Computed values

Formula	Symmetry	Case	Method	Result
ordered InP0.375As0.625	P3m1	-	HSE06	computed widest gap near the Fermi level 0.670 eV; computed gap between filled and empty levels 0.670 eV
Pb7Se4Te3	Cm	S dopant on a Se site (site 4 of 4), substitution level 1/12	HSE06	computed widest gap near the Fermi level 0.780 eV; computed gap between filled and empty levels 0.780 eV
La3SiN3O2	Fmm2	-	r2SCAN	computed widest gap near the Fermi level 1.827 eV; computed gap between filled and empty levels 1.827 eV
GaIn7Te2Se6	Pm	Sb dopant on a Se site (site 6 of 6), substitution level 1/12	HSE06+D3(BJ)	computed widest gap near the Fermi level 0.463 eV; computed gap between filled and empty levels 0.000 eV
barium iodide (BaI2)	P31m	S dopant on an I site (4-fold site), substitution level 1/18	HSE06@PBE	computed widest gap near the Fermi level 2.158 eV; computed gap between filled and empty levels 1.610 eV; net spin moment of the cell 1 μB; largest spin moment on one atom 0.312 μB
CaLaAsSe	R3m	neutral Ca vacancy, 28-atom cell	DSH	computed widest gap near the Fermi level 0.735 eV; computed gap between filled and empty levels 0.723 eV; net spin moment of the cell 2 μB; largest spin moment on one atom 0.259 μB
AlB2N2P	I-4m2	Sn dopant on an Al site, x_Sn = 11.1%	HSE06	computed widest gap near the Fermi level 1.712 eV; computed gap between filled and empty levels 0.000 eV
orthorhombic beryllium silicon nitride	-	-	DD-RSH-CAM	computed widest gap near the Fermi level 7.630 eV; computed gap between filled and empty levels 7.630 eV
NbAgCs2S4	P-1	Cd dopant on an Ag site, substitution level 1/4	HSE06	computed widest gap near the Fermi level 1.979 eV; computed gap between filled and empty levels 1.119 eV; net spin moment of the cell 1 μB; largest spin moment on one atom 0.587 μB
Al3Ga4P7	I-4m2	-	PBEsol	computed widest gap near the Fermi level 1.468 eV; computed gap between filled and empty levels 1.468 eV
YZn3N3	P63/mmc	-	r2SCAN	computed widest gap near the Fermi level 0.944 eV; computed gap between filled and empty levels 0.944 eV
HPb2PF10	P-1	O dopant on a F site (site 3 of 5), x_O = 10%	r2SCAN+rVV10	computed widest gap near the Fermi level 3.615 eV; computed gap between filled and empty levels 0.000 eV
MoW3Se5Te3	P1	Cl dopant on a Te site (next to 3 W), substitution level 1/12	r2SCAN	computed widest gap near the Fermi level 0.907 eV; computed gap between filled and empty levels 0.000 eV
niobium oxyphosphate (NbPO5)	P4/nmm	Sn dopant on a Nb site, substitution level 1/4	LDA	computed widest gap near the Fermi level 3.046 eV; computed gap between filled and empty levels 0.000 eV
AgKCl3	C2/c	neutral native Ag interstitial, 30-site supercell	r2SCAN+D3(BJ)-ATM	computed widest gap near the Fermi level 2.796 eV; computed gap between filled and empty levels 0.000 eV
K2SiAs2	Ibam	-	DSH+SOC	computed widest gap near the Fermi level 2.182 eV; computed gap between filled and empty levels 2.182 eV